Computed values

## zinc oxide (ZnO), Zn-site vanadium, charge +1, spin 1, about C3v symmetry, nucleus: Zn with 4 O at 1.96 to 2.02 Å, 3.26 Å from the atom with the most spin, mean of 3 alike
r2SCAN on HSE06 geometries results
remark: the isotropic part lacks core polarization
isotropic ⁶⁷Zn hyperfine coupling a: 3.30 MHz
axial ⁶⁷Zn hyperfine coupling b (A∥ = a + 2b): 0.15 MHz